Simulation summary

Compound	Space group	Case	Theory	Remark	Result
NbV3O10	P-4m2	electrons	r²SCAN with spin–orbit coupling	-	peak thermoelectric power factor per relaxation time at 300 K 14 ×10¹⁰ W/(m K² s); peak thermoelectric power factor per relaxation time at 600 K 25 ×10¹⁰ W/(m K² s); peak thermoelectric power factor per relaxation time at 900 K 34 ×10¹⁰ W/(m K² s)
CuAl3Se5	P1, No. 1	holes	HSE06 with spin–orbit coupling	-	peak thermoelectric power factor per relaxation time at 300 K 11 ×10¹⁰ W/(m K² s); peak thermoelectric power factor per relaxation time at 600 K 25 ×10¹⁰ W/(m K² s); peak thermoelectric power factor per relaxation time at 900 K 33 ×10¹⁰ W/(m K² s)
CaY2S4	Pnma	electrons	HSE06 with spin–orbit coupling	-	peak thermoelectric power factor per relaxation time at 300 K 3.7 ×10¹⁰ W/(m K² s); peak thermoelectric power factor per relaxation time at 600 K 10 ×10¹⁰ W/(m K² s); peak thermoelectric power factor per relaxation time at 900 K 17 ×10¹⁰ W/(m K² s)
holmium(III) arsenate (HoAsO4)	I4_1/amd, No. 141	electrons as charge carriers	r²SCAN with spin–orbit coupling	-	peak thermoelectric power factor per relaxation time at 300 K 2.8 ×10¹⁰ W/(m K² s); peak thermoelectric power factor per relaxation time at 600 K 7.6 ×10¹⁰ W/(m K² s); peak thermoelectric power factor per relaxation time at 900 K 14 ×10¹⁰ W/(m K² s)
Sr2LaBiO6	P21/c	electrons	r²SCAN with spin–orbit coupling	-	peak thermoelectric power factor per relaxation time at 300 K 7.5 ×10¹⁰ W/(m K² s); peak thermoelectric power factor per relaxation time at 600 K 23 ×10¹⁰ W/(m K² s); peak thermoelectric power factor per relaxation time at 900 K 36 ×10¹⁰ W/(m K² s)
L12 Pd3Sn	-	holes	r²SCAN with spin–orbit coupling	The undoped crystal's own electrons and holes change the coefficient by 10 μV/K or more up to 10²¹ per cm³ at 300 K, up to 10²¹ at 600 K and up to 10²¹ at 900 K, and the second set's often at heavier doping and lower temperature too. Those values hang on the overlap, and on giving electrons and holes the same relaxation time	peak thermoelectric power factor per relaxation time at 300 K 23 ×10¹⁰ W/(m K² s); peak thermoelectric power factor per relaxation time at 600 K 53 ×10¹⁰ W/(m K² s); peak thermoelectric power factor per relaxation time at 900 K 64 ×10¹⁰ W/(m K² s)
ordered Hg0.5Cd0.5Se	P3m1, No. 156	electrons as charge carriers	r²SCAN with spin–orbit coupling	The undoped crystal's own electrons and holes change the coefficient by 10 μV/K or more up to 10¹⁸ per cm³ at 600 K and up to 10¹⁹ at 900 K, and the second set's often at heavier doping and lower temperature too. Those values hang on the gap, and on giving electrons and holes the same relaxation time. r2SCAN usually makes a gap too narrow. HSE06 gives these bands a gap of 0.47 eV	(PF/τ)_max (300 K, abs(S) ≥ 100 μV/K) 0.47 ×10¹⁰ W/(m K² s); (PF/τ)_max (600 K, abs(S) ≥ 100 μV/K) 1.6 ×10¹⁰ W/(m K² s); (PF/τ)_max (900 K, abs(S) ≥ 100 μV/K) 3.2 ×10¹⁰ W/(m K² s)
Cu2CdGeTe3Se	Cm, No. 8	holes	r²SCAN with spin–orbit coupling	The undoped crystal's own electrons and holes change the coefficient by 10 μV/K or more up to 10¹⁹ per cm³ at 300 K, up to 10²⁰ at 600 K and up to 10²⁰ at 900 K, and the second set's often at heavier doping and lower temperature too. Those values, of which some even have their sign reversed, hang on the gap, and on giving electrons and holes the same relaxation time. r2SCAN usually makes a gap too narrow. HSE06 gives these bands a gap of 0.52 eV	(PF/τ)_max (300 K, abs(S) ≥ 100 μV/K) 4.6 ×10¹⁰ W/(m K² s); (PF/τ)_max (600 K, abs(S) ≥ 100 μV/K) 18 ×10¹⁰ W/(m K² s)
Ba3W2O9	R-3c	electrons	HSE06 with spin–orbit coupling	-	peak thermoelectric power factor per relaxation time at 300 K 10 ×10¹⁰ W/(m K² s); peak thermoelectric power factor per relaxation time at 600 K 10 ×10¹⁰ W/(m K² s); peak thermoelectric power factor per relaxation time at 900 K 9.4 ×10¹⁰ W/(m K² s)
ordered Hg0.5Cd0.5Te	P3m1, No. 156	holes	r²SCAN with spin–orbit coupling	The undoped crystal's own electrons and holes change the coefficient by 10 μV/K or more up to 10¹⁹ per cm³ at 300 K, up to 10¹⁹ at 600 K and up to 10²⁰ at 900 K, and the second set's often at heavier doping and lower temperature too. Those values, of which some even have their sign reversed, hang on the gap, and on giving electrons and holes the same relaxation time. r2SCAN usually makes a gap too narrow. HSE06 gives these bands a gap of 0.34 eV	(PF/τ)_max (300 K, abs(S) ≥ 100 μV/K) 3.9 ×10¹⁰ W/(m K² s)
ZnAl2Se3S	P1, No. 1	electrons as charge carriers	HSE06 with spin–orbit coupling	-	(PF/τ)_max (300 K, abs(S) ≥ 100 μV/K) 2.0 ×10¹⁰ W/(m K² s); (PF/τ)_max (600 K, abs(S) ≥ 100 μV/K) 16 ×10¹⁰ W/(m K² s)
Y2(CN2)3	C2/m	holes	HSE06 with spin–orbit coupling	-	peak thermoelectric power factor per relaxation time at 300 K 9.2 ×10¹⁰ W/(m K² s); peak thermoelectric power factor per relaxation time at 600 K 19 ×10¹⁰ W/(m K² s); peak thermoelectric power factor per relaxation time at 900 K 26 ×10¹⁰ W/(m K² s)